Computed values

B3LYP-D4/C-PCM with no outer waters gives aqueous [Fe(CH2N5)2(H2O)4] (octahedral, quintet, ligand bound by 2 ring N; ligand, in any protonation state: 5-aminotetrazolate) a shortest bond length from Fe to the ligand's ring N of 2.118 Å, a longest bond length from Fe to the ligand's ring N of 2.123 Å, a shortest bond length from Fe to water of 2.207 Å and a longest bond length from Fe to water of 2.224 Å.